{"formula": "V_As defect in the interface region of HfO₂ on GaAs(110)", "case": "7.1 Å into the GaAs from interface 1, the upper (110) face of GaAs against HfO2, at a site bonded to 4 Ga, Fermi level at the VBM of GaAs, against grey As", "xc": "HSE06 hybrid DFT", "remark": "one site in one model; the defect moves or rebonds away from this site; not checked against measurements", "formation energy (charge -2) [eV]": 5.51, "formation energy (charge -3) [eV]": 6.22}
{"formula": "Ga_Si near the SiO₂/Si₃N₄ interface", "case": "1.1 Å into the amorphous SiO2 from interface 2, at a site bonded to 1 N + 3 O, Fermi level at the VBM of amorphous Si3N4, against α-Ga and Si", "xc": "r2SCAN meta-GGA", "remark": "one site in one model; not checked against measurements", "formation energy (charge -1) [eV]": 3.83}
{"formula": "oxygen vacancy close to the interface between amorphous SiO₂ and (2̄01) β-Ga₂O₃", "case": "3.0 Å into the amorphous SiO2 from interface 1, at a site bonded to 2 Si, Fermi level at the VBM of β-Ga2O3, against O2 molecules", "xc": "r2SCAN meta-GGA", "remark": "one site in one model; not converged with the cell's size; not checked against measurements", "formation energy (charge +2) [eV]": 1.43}
{"formula": "CH₂OH adsorbed on the (101̄5) face of ruthenium already covered with 1.8 cyclopentadienyl ligands per square nanometer", "case": "1.69 nm² cell", "xc": "r2SCAN+rVV10//rev-vdW-DF2", "remark": "the same calculation in rev-vdW-DF2 missed its lab check on clean surfaces", "formation energy (against CH4(g), H2O(g) and H2(g)) [eV]": 0.71}
{"formula": "oxygen vacancy (V_O) in the vicinity of the SiO₂/Si(110) interface", "case": "4.3 Å into the amorphous SiO2 from interface 1, at a site bonded to 2 Si, Fermi level at the VBM of Si, against O2 molecules", "xc": "HISS", "remark": "one site in one model; not checked against measurements", "formation energy (charge +2) [eV]": 8.12, "formation energy (charge +1) [eV]": 8.04, "formation energy (charge 0) [eV]": 5.86}
{"formula": "interstitial-type Cl defect near the boundary of non-crystalline Al₂O₃ on non-crystalline InGaZnO₄", "case": "0.9 Å into the amorphous InGaZnO4 from interface 1, bonded to 1 Ga + 1 Zn at charge +1, bonded to 1 Ga + 1 Zn at charge -1, Fermi level at the VBM of amorphous InGaZnO4, against Cl2 molecules", "xc": "HISS", "remark": "one site in one model; includes a wider rearrangement of the stack; the defect moves or rebonds away from this site; not converged with the cell's size; not checked against measurements", "formation energy (charge -1) [eV]": 1.78}
{"formula": "atomic Ni adsorbed on Si-terminated NiSi₂(111) precovered with 7.8 Si per nm²", "case": "1.15 nm² cell", "xc": "rev-vdW-DF2", "remark": "this method missed its lab check on clean surfaces", "formation energy (against Ni(s)) [eV]": -0.35, "change in adsorption energy from the clean surface (positive if weaker) [eV]": -0.07}
{"formula": "CCHCHCC(ads) on O-precovered Ir(211) with an O areal density of 3.7 × 10^14 cm⁻²", "case": "1.09 nm² cell", "xc": "optB88-vdW//rev-vdW-DF2", "remark": "the same calculation in rev-vdW-DF2 missed its lab check on clean surfaces", "formation energy (against CH4(g) and H2(g)) [eV]": 6.23, "change in adsorption energy from the clean surface (positive if weaker) [eV]": 0.93}